DFT results

phonons alone in r2SCAN, at 300 K run on intermetallic Sc2MgAl5 [No. 123], spin-orbit: if heavy finished: resistivity due to phonon scattering at 300 K, calculated with the r2SCAN functional and any correction for spin-orbit interaction = 8.19 micro-ohm cm, electronic mean free path ℓ at T = 300 K from r²SCAN, with any spin–orbit coupling correction included = 17.8 nm
the Boltzmann equation for a metal (on r2SCAN's electron-phonon coupling, with PBEsol's spin-orbit correction) run on intermetallic RuPtAl2 [No. 123], spin-orbit: if heavy finished: resistivity due to phonon scattering at 300 K, calculated with the r2SCAN functional and any correction for spin-orbit interaction = 3.67 micro-ohm cm, lowest principal value of ρe-ph at 300 K from r2SCAN with any correction for spin-orbit interaction = 3.40 micro-ohm cm, r2SCAN electrical resistivity anisotropy ratio (max/min, including any SOC correction) = 1.28, electronic mean free path ℓ at T = 300 K from r²SCAN, with any spin–orbit coupling correction included = 63.4 nm, Drude scattering time τ at 300 K = 60.1 fs, 300 K resistivity of 8-nm-wide square nanowires from r2SCAN, corrected for spin-orbit interaction where applicable = 20.6 micro-ohm cm
phonons alone in r2SCAN, at 300 K run on scandium titanium nitride (ScTi4N4) [No. 87], spin-orbit: if heavy finished: resistivity due to phonon scattering at 300 K, calculated with the r2SCAN functional and any correction for spin-orbit interaction = 24.17 micro-ohm cm, electronic mean free path ℓ at T = 300 K from r²SCAN, with any spin–orbit coupling correction included = 7.9 nm
the Boltzmann equation for a metal (on r2SCAN's electron-phonon coupling, with PBEsol's spin-orbit correction) run on intermetallic Pt5Zn4Ga [No. 65], spin-orbit: if heavy finished: resistivity due to phonon scattering at 300 K, calculated with the r2SCAN functional and any correction for spin-orbit interaction = 5.25 micro-ohm cm, e-ph-limited resistivity at 300 K, minimised over current direction = 3.71 micro-ohm cm, ratio of the resistivity along the least conductive direction to that along the most conductive = 1.80, electronic mean free path ℓ at T = 300 K from r²SCAN, with any spin–orbit coupling correction included = 28.3 nm, Drude relaxation time at 300 K (r2SCAN, with any spin-orbit correction) = 22.0 fs, 300 K resistivity of 8-nm-wide square nanowires from r2SCAN, corrected for spin-orbit interaction where applicable = 12.4 micro-ohm cm
phonons alone in r2SCAN, at 300 K run on Ca3AsSe [No. 156], spin-orbit: if heavy finished: resistivity due to phonon scattering at 300 K, calculated with the r2SCAN functional and any correction for spin-orbit interaction = 154.07 micro-ohm cm, electronic mean free path ℓ at T = 300 K from r²SCAN, with any spin–orbit coupling correction included = 4.2 nm
phonons alone in r2SCAN, at 300 K run on Ti4AlSiN2 [Pmmn], spin-orbit: if heavy finished: resistivity due to phonon scattering at 300 K, calculated with the r2SCAN functional and any correction for spin-orbit interaction = 17.33 micro-ohm cm, electronic mean free path ℓ at T = 300 K from r²SCAN, with any spin–orbit coupling correction included = 8.8 nm
phonons alone in r2SCAN, at 300 K run on intermetallic SrCoAl4 [No. 51], spin-orbit: if heavy finished: resistivity due to phonon scattering at 300 K, calculated with the r2SCAN functional and any correction for spin-orbit interaction = 23.81 micro-ohm cm, electronic mean free path ℓ at T = 300 K from r²SCAN, with any spin–orbit coupling correction included = 9.5 nm
the Boltzmann equation for a metal (on r2SCAN's electron-phonon coupling, with PBEsol's spin-orbit correction) run on tantalum tungsten nitride (TaW3N) [No. 129], spin-orbit: if heavy finished: resistivity due to phonon scattering at 300 K, calculated with the r2SCAN functional and any correction for spin-orbit interaction = 15.58 micro-ohm cm, lowest principal value of ρe-ph at 300 K from r2SCAN with any correction for spin-orbit interaction = 10.88 micro-ohm cm, r2SCAN electrical resistivity anisotropy ratio (max/min, including any SOC correction) = 10.54, electronic mean free path ℓ at T = 300 K from r²SCAN, with any spin–orbit coupling correction included = 26.2 nm, Drude relaxation time at 300 K (r2SCAN, with any spin-orbit correction) = 20.1 fs, 300 K resistivity of 8-nm-wide square nanowires from r2SCAN, corrected for spin-orbit interaction where applicable = 38.4 micro-ohm cm
the Boltzmann equation for a metal (on r2SCAN's electron-phonon coupling, with PBEsol's spin-orbit correction) run on calcium lutetium nitride (Ca2Lu3N4) [No. 166], spin-orbit: if heavy finished: resistivity due to phonon scattering at 300 K, calculated with the r2SCAN functional and any correction for spin-orbit interaction = 9.76 micro-ohm cm, lowest principal value of ρe-ph at 300 K from r2SCAN with any correction for spin-orbit interaction = 6.52 micro-ohm cm, r2SCAN electrical resistivity anisotropy ratio (max/min, including any SOC correction) = 193.83, electronic mean free path ℓ at T = 300 K from r²SCAN, with any spin–orbit coupling correction included = 73.5 nm, Drude relaxation time at 300 K (r2SCAN, with any spin-orbit correction) = 130.6 fs, 300 K resistivity of 8-nm-wide square nanowires from r2SCAN, corrected for spin-orbit interaction where applicable = 36.4 micro-ohm cm
phonons alone in r2SCAN, at 300 K run on intermetallic Nb3Mo4 [No. 166], spin-orbit: if heavy finished: resistivity due to phonon scattering at 300 K, calculated with the r2SCAN functional and any correction for spin-orbit interaction = 5.04 micro-ohm cm, electronic mean free path ℓ at T = 300 K from r²SCAN, with any spin–orbit coupling correction included = 18.4 nm
phonons alone in r2SCAN, at 300 K run on Sc2GaGeO2 [No. 115], spin-orbit: if heavy finished: resistivity due to phonon scattering at 300 K, calculated with the r2SCAN functional and any correction for spin-orbit interaction = 24.43 micro-ohm cm, electronic mean free path ℓ at T = 300 K from r²SCAN, with any spin–orbit coupling correction included = 5.3 nm
phonons alone in r2SCAN, at 300 K run on vanadium ruthenium boride (VRuB4) [No. 59], spin-orbit: if heavy finished: resistivity due to phonon scattering at 300 K, calculated with the r2SCAN functional and any correction for spin-orbit interaction = 18.41 micro-ohm cm, electronic mean free path ℓ at T = 300 K from r²SCAN, with any spin–orbit coupling correction included = 8.4 nm
the Boltzmann equation for a metal (on r2SCAN's electron-phonon coupling, with PBEsol's spin-orbit correction) run on CsIn2SbAs [No. 59], spin-orbit: if heavy finished: resistivity due to phonon scattering at 300 K, calculated with the r2SCAN functional and any correction for spin-orbit interaction = 48.35 micro-ohm cm, e-ph-limited resistivity at 300 K, minimised over current direction = 23.31 micro-ohm cm, ratio of the resistivity along the least conductive direction to that along the most conductive = 168.65, electronic mean free path ℓ at T = 300 K from r²SCAN, with any spin–orbit coupling correction included = 8.7 nm
the Boltzmann equation for a metal (on r2SCAN's electron-phonon coupling, with PBEsol's spin-orbit correction) run on intermetallic LiMg3PtAg3 [No. 166], spin-orbit: if heavy finished: resistivity due to phonon scattering at 300 K, calculated with the r2SCAN functional and any correction for spin-orbit interaction = 10.86 micro-ohm cm, lowest principal value of ρe-ph at 300 K from r2SCAN with any correction for spin-orbit interaction = 10.50 micro-ohm cm, r2SCAN electrical resistivity anisotropy ratio (max/min, including any SOC correction) = 1.11, electronic mean free path ℓ at T = 300 K from r²SCAN, with any spin–orbit coupling correction included = 10.7 nm, Drude scattering time τ at 300 K = 9.9 fs, 300 K resistivity of 8-nm-wide square nanowires from r2SCAN, corrected for spin-orbit interaction where applicable = 23.4 micro-ohm cm
phonons alone in r2SCAN, at 300 K run on intermetallic SrZnAl3 [No. 107], spin-orbit: if heavy finished: resistivity due to phonon scattering at 300 K, calculated with the r2SCAN functional and any correction for spin-orbit interaction = 13.42 micro-ohm cm, electronic mean free path ℓ at T = 300 K from r²SCAN, with any spin–orbit coupling correction included = 17.0 nm
phonons alone in r2SCAN, at 300 K run on Y4C12P3 [P-3m1], spin-orbit: if heavy finished: resistivity due to phonon scattering at 300 K, calculated with the r2SCAN functional and any correction for spin-orbit interaction = 24.66 micro-ohm cm, electronic mean free path ℓ at T = 300 K from r²SCAN, with any spin–orbit coupling correction included = 11.2 nm
phonons alone in r2SCAN, at 300 K run on NaSr2C6S2 [No. 160], spin-orbit: if heavy finished: resistivity due to phonon scattering at 300 K, calculated with the r2SCAN functional and any correction for spin-orbit interaction = 11.75 micro-ohm cm, electronic mean free path ℓ at T = 300 K from r²SCAN, with any spin–orbit coupling correction included = 27.9 nm
phonons alone in r2SCAN, at 300 K run on calcium rhodium silicide (CaRh2Si2) [No. 139], spin-orbit: if heavy finished: resistivity due to phonon scattering at 300 K, calculated with the r2SCAN functional and any correction for spin-orbit interaction = 10.83 micro-ohm cm, electronic mean free path ℓ at T = 300 K from r²SCAN, with any spin–orbit coupling correction included = 15.7 nm
the Boltzmann equation for a metal (on r2SCAN's electron-phonon coupling, with PBEsol's spin-orbit correction) run on hafnium zirconium indium boride (Hf2ZrInB4) [No. 156], spin-orbit: if heavy finished: resistivity due to phonon scattering at 300 K, calculated with the r2SCAN functional and any correction for spin-orbit interaction = 24.79 micro-ohm cm, e-ph-limited resistivity at 300 K, minimised over current direction = 19.09 micro-ohm cm, ratio of the resistivity along the least conductive direction to that along the most conductive = 3.22, electronic mean free path ℓ at T = 300 K from r²SCAN, with any spin–orbit coupling correction included = 9.8 nm, Drude relaxation time at 300 K (r2SCAN, with any spin-orbit correction) = 17.1 fs, 300 K resistivity of 8-nm-wide square nanowires from r2SCAN, corrected for spin-orbit interaction where applicable = 33.2 micro-ohm cm
the Boltzmann equation for a metal (on r2SCAN's electron-phonon coupling, with PBEsol's spin-orbit correction) run on scandium bismuth antimonide (Sc2BiSb) [No. 166], spin-orbit: if heavy finished: resistivity due to phonon scattering at 300 K, calculated with the r2SCAN functional and any correction for spin-orbit interaction = 21.94 micro-ohm cm, lowest principal value of ρe-ph at 300 K from r2SCAN with any correction for spin-orbit interaction = 21.91 micro-ohm cm, r2SCAN electrical resistivity anisotropy ratio (max/min, including any SOC correction) = 1.00, electronic mean free path ℓ at T = 300 K from r²SCAN, with any spin–orbit coupling correction included = 23.2 nm, Drude relaxation time at 300 K (r2SCAN, with any spin-orbit correction) = 36.8 fs, 300 K resistivity of 8-nm-wide square nanowires from r2SCAN, corrected for spin-orbit interaction where applicable = 82.9 micro-ohm cm
the Boltzmann equation for a metal (on r2SCAN's electron-phonon coupling, with PBEsol's spin-orbit correction) run on ScHfN2 [R-3m], spin-orbit: if heavy finished: resistivity due to phonon scattering at 300 K, calculated with the r2SCAN functional and any correction for spin-orbit interaction = 11.17 micro-ohm cm, lowest principal value of ρe-ph at 300 K from r2SCAN with any correction for spin-orbit interaction = 11.06 micro-ohm cm, r2SCAN electrical resistivity anisotropy ratio (max/min, including any SOC correction) = 1.01, electronic mean free path ℓ at T = 300 K from r²SCAN, with any spin–orbit coupling correction included = 9.7 nm, Drude relaxation time at 300 K (r2SCAN, with any spin-orbit correction) = 9.6 fs, 300 K resistivity of 8-nm-wide square nanowires from r2SCAN, corrected for spin-orbit interaction where applicable = 25.1 micro-ohm cm
phonons alone in r2SCAN, at 300 K run on YZrRu [Pnma], spin-orbit: if heavy finished: resistivity due to phonon scattering at 300 K, calculated with the r2SCAN functional and any correction for spin-orbit interaction = 93.71 micro-ohm cm, electronic mean free path ℓ at T = 300 K from r²SCAN, with any spin–orbit coupling correction included = 2.1 nm
phonons alone in r2SCAN, at 300 K run on intermetallic MgIn [No. 123], spin-orbit: if heavy finished: resistivity due to phonon scattering at 300 K, calculated with the r2SCAN functional and any correction for spin-orbit interaction = 5.43 micro-ohm cm, electronic mean free path ℓ at T = 300 K from r²SCAN, with any spin–orbit coupling correction included = 15.7 nm
phonons alone in r2SCAN, at 300 K run on intermetallic Sc5Ga2Al13 [No. 83], spin-orbit: if heavy finished: resistivity due to phonon scattering at 300 K, calculated with the r2SCAN functional and any correction for spin-orbit interaction = 7.93 micro-ohm cm, electronic mean free path ℓ at T = 300 K from r²SCAN, with any spin–orbit coupling correction included = 19.2 nm